bulk crystalline MgF$_2$ (P42/mnm), etch reaction MgF2(s) + 2 PMe3(g) → MgF2(PMe3)2(g); r²SCAN+rVV10; overall reaction energy per atom removed 2.38 eV